Relaxed structures from a DFT study of S on Si's site in Si (Fd-3m)

They can include metastable forms, forms that only their symmetry keeps from distorting, and reference structures, such as a clean host or a free molecule. Many lattices were held, and may come from another functional. Learned potentials proposed many of the starting structures, and made any amorphous part.

A supercell with the defect (1 S and 63 Si atoms, charge +2), relaxed in r2SCAN:
64
Lattice="10.8884 0 0 0 0 10.8885 0 -10.8885 0" pbc="T T T"
Si 0.664 -10.21 0.682
Si 6.17 -10.163 0.716
Si 3.4 -7.475 0.683
Si 8.84 -7.492 0.693
Si 0.676 -4.768 0.697
Si 6.123 -4.78 0.682
Si 3.355 -2.09 0.729
Si 8.858 -2.045 0.683
Si 4.732 -8.846 2.044
Si 10.209 -8.843 2.043
Si 2.038 -6.128 2.047
Si 7.49 -6.124 2.043
Si 4.794 -3.412 2.049
Si 10.205 -3.407 2.047
Si 2.033 -0.651 2.048
Si 7.487 -0.712 2.044
Si 3.4 -10.211 3.418
Si 8.843 -10.2 3.396
Si 0.676 -7.487 3.408
Si 6.132 -7.49 3.396
Si 3.387 -4.767 3.408
Si 8.846 -4.768 3.408
Si 0.677 -2.057 3.408
Si 6.121 -2.044 3.418
Si 2.04 -8.844 4.763
Si 7.496 -8.837 4.754
Si 4.769 -6.126 4.766
Si 10.211 -6.122 4.762
Si 2.038 -3.406 4.768
Si 7.489 -3.405 4.763
Si 4.764 -0.68 4.764
Si 10.206 -0.675 4.766
Si 0.688 -10.2 6.13
Si 6.131 -10.202 6.1
Si 3.39 -7.492 6.132
Si 8.851 -7.482 6.12
Si 0.676 -4.768 6.127
Si 6.132 -4.756 6.13
Si 8.84 -2.054 6.132
Si 3.401 -2.043 6.115
Si 4.808 -8.839 7.477
Si 10.217 -8.837 7.476
Si 2.041 -6.123 7.483
Si 7.496 -6.116 7.476
Si 4.733 -3.404 7.486
Si 10.21 -3.403 7.484
Si 2.04 -0.711 7.486
Si 7.493 -0.636 7.477
Si 3.371 -10.163 8.802
Si 8.869 -10.202 8.841
Si 0.688 -7.49 8.839
Si 6.13 -7.463 8.841
Si 8.843 -4.756 8.839
Si 6.169 -2.073 8.803
Si 3.403 -4.78 8.851
Si 0.665 -2.041 8.852
Si 2.039 -8.847 10.238
Si 7.494 -8.839 10.165
Si 4.765 -6.128 10.208
Si 10.207 -6.126 10.203
Si 2.034 -3.41 10.179
Si 7.486 -3.405 10.238
S 4.747 -0.697 10.226
Si 10.205 -0.679 10.208

A supercell with the defect (1 S and 63 Si atoms, charge +2), relaxed in HSE06:
64
Lattice="10.8884 0 0 0 0 10.8885 0 -10.8885 0" pbc="T T T"
Si 0.663 -10.21 0.683
Si 6.167 -10.166 0.714
Si 3.399 -7.474 0.683
Si 8.84 -7.493 0.692
Si 0.678 -4.767 0.696
Si 6.123 -4.781 0.683
Si 3.358 -2.086 0.725
Si 8.859 -2.045 0.684
Si 4.731 -8.845 2.045
Si 10.209 -8.842 2.044
Si 2.038 -6.126 2.046
Si 7.491 -6.124 2.044
Si 4.795 -3.411 2.048
Si 10.207 -3.407 2.046
Si 7.488 -0.713 2.045
Si 2.034 -0.65 2.048
Si 3.4 -10.211 3.419
Si 8.842 -10.201 3.396
Si 0.676 -7.486 3.408
Si 6.132 -7.49 3.396
Si 3.388 -4.766 3.407
Si 8.846 -4.768 3.408
Si 0.678 -2.056 3.407
Si 6.121 -2.044 3.419
Si 2.04 -8.843 4.763
Si 7.496 -8.837 4.754
Si 4.768 -6.126 4.765
Si 10.211 -6.122 4.762
Si 2.039 -3.406 4.767
Si 7.489 -3.405 4.763
Si 4.764 -0.68 4.764
Si 10.206 -0.676 4.765
Si 0.687 -10.201 6.13
Si 6.13 -10.203 6.101
Si 3.391 -7.493 6.132
Si 8.851 -7.482 6.12
Si 0.677 -4.768 6.126
Si 6.132 -4.757 6.13
Si 8.84 -2.053 6.133
Si 3.401 -2.043 6.114
Si 4.808 -8.839 7.477
Si 10.217 -8.837 7.476
Si 2.041 -6.123 7.483
Si 7.496 -6.116 7.476
Si 4.732 -3.404 7.486
Si 10.21 -3.404 7.483
Si 2.04 -0.712 7.486
Si 7.493 -0.637 7.477
Si 3.371 -10.167 8.806
Si 8.869 -10.203 8.841
Si 0.687 -7.49 8.839
Si 6.13 -7.464 8.841
Si 8.842 -4.757 8.839
Si 6.166 -2.073 8.807
Si 3.402 -4.781 8.851
Si 0.663 -2.042 8.851
Si 2.039 -8.846 10.24
Si 7.494 -8.839 10.164
Si 4.765 -6.127 10.208
Si 10.207 -6.126 10.203
Si 2.035 -3.409 10.176
Si 7.487 -3.406 10.24
S 4.75 -0.694 10.223
Si 10.205 -0.679 10.208

A supercell with the defect (1 S and 63 Si atoms, charge +2), relaxed in PBEsol:
64
Lattice="10.8884 0 0 0 0 10.8885 0 -10.8885 0" pbc="T T T"
Si 0.663 -10.21 0.682
Si 6.167 -10.166 0.709
Si 3.399 -7.475 0.684
Si 8.839 -7.494 0.693
Si 0.676 -4.768 0.697
Si 6.123 -4.782 0.682
Si 3.358 -2.087 0.726
Si 8.858 -2.046 0.684
Si 4.732 -8.848 2.043
Si 10.21 -8.843 2.043
Si 2.037 -6.128 2.047
Si 7.49 -6.124 2.043
Si 4.795 -3.412 2.049
Si 10.205 -3.407 2.047
Si 2.033 -0.651 2.048
Si 7.485 -0.713 2.043
Si 3.401 -10.212 3.419
Si 8.842 -10.201 3.393
Si 0.676 -7.487 3.408
Si 6.132 -7.491 3.393
Si 3.386 -4.768 3.408
Si 8.846 -4.768 3.408
Si 0.677 -2.058 3.408
Si 6.12 -2.043 3.42
Si 2.04 -8.844 4.762
Si 7.497 -8.836 4.751
Si 4.77 -6.127 4.766
Si 10.211 -6.122 4.762
Si 2.038 -3.407 4.768
Si 7.489 -3.404 4.762
Si 4.763 -0.68 4.767
Si 10.205 -0.675 4.766
Si 0.69 -10.201 6.13
Si 6.132 -10.201 6.098
Si 3.389 -7.495 6.134
Si 8.851 -7.481 6.119
Si 0.676 -4.768 6.127
Si 6.132 -4.754 6.131
Si 8.838 -2.055 6.134
Si 3.4 -2.044 6.115
Si 4.811 -8.839 7.477
Si 10.219 -8.835 7.474
Si 2.041 -6.122 7.483
Si 7.497 -6.114 7.474
Si 4.732 -3.403 7.488
Si 10.211 -3.403 7.484
Si 2.041 -0.712 7.488
Si 7.493 -0.633 7.478
Si 3.377 -10.167 8.806
Si 8.873 -10.201 8.84
Si 0.69 -7.49 8.838
Si 6.132 -7.459 8.84
Si 8.841 -4.754 8.839
Si 6.165 -2.067 8.807
Si 3.403 -4.781 8.852
Si 0.663 -2.041 8.852
Si 2.04 -8.848 10.238
Si 7.494 -8.839 10.161
Si 4.765 -6.128 10.209
Si 10.206 -6.126 10.201
Si 2.034 -3.411 10.177
Si 7.484 -3.404 10.239
S 4.745 -0.699 10.228
Si 10.204 -0.679 10.209

A supercell with the defect (1 S and 63 Si atoms, charge +2), relaxed in RPBE:
64
Lattice="10.8884 0 0 0 0 10.8885 0 -10.8885 0" pbc="T T T"
Si 0.663 -10.21 0.682
Si 6.171 -10.162 0.714
Si 3.399 -7.475 0.683
Si 8.84 -7.493 0.692
Si 0.676 -4.768 0.697
Si 6.123 -4.781 0.682
Si 3.354 -2.091 0.73
Si 8.858 -2.045 0.683
Si 4.732 -8.846 2.044
Si 10.209 -8.843 2.043
Si 2.038 -6.128 2.047
Si 7.49 -6.124 2.043
Si 4.794 -3.413 2.05
Si 10.205 -3.407 2.047
Si 2.032 -0.651 2.05
Si 7.486 -0.713 2.044
Si 3.4 -10.212 3.419
Si 8.843 -10.201 3.394
Si 0.676 -7.487 3.408
Si 6.132 -7.49 3.394
Si 3.387 -4.768 3.408
Si 8.846 -4.768 3.408
Si 0.677 -2.057 3.408
Si 6.121 -2.044 3.419
Si 2.04 -8.844 4.763
Si 7.497 -8.836 4.753
Si 4.77 -6.127 4.766
Si 10.211 -6.122 4.762
Si 2.038 -3.407 4.768
Si 7.489 -3.405 4.763
Si 4.764 -0.681 4.765
Si 10.206 -0.675 4.766
Si 0.689 -10.201 6.13
Si 6.131 -10.202 6.098
Si 3.39 -7.493 6.132
Si 8.851 -7.481 6.119
Si 0.677 -4.768 6.127
Si 6.132 -4.756 6.13
Si 8.84 -2.054 6.133
Si 3.401 -2.043 6.115
Si 4.809 -8.839 7.476
Si 10.218 -8.836 7.475
Si 2.041 -6.122 7.484
Si 7.497 -6.115 7.475
Si 4.733 -3.404 7.487
Si 10.21 -3.403 7.484
Si 2.04 -0.711 7.487
Si 7.494 -0.635 7.477
Si 3.372 -10.163 8.802
Si 8.871 -10.201 8.84
Si 0.689 -7.49 8.839
Si 6.131 -7.462 8.84
Si 8.843 -4.755 8.839
Si 6.169 -2.072 8.803
Si 3.403 -4.78 8.852
Si 0.664 -2.041 8.852
Si 2.039 -8.847 10.238
Si 7.495 -8.838 10.163
Si 4.765 -6.128 10.208
Si 10.206 -6.126 10.202
Si 2.033 -3.411 10.179
Si 7.486 -3.405 10.238
S 4.746 -0.698 10.227
Si 10.204 -0.679 10.209
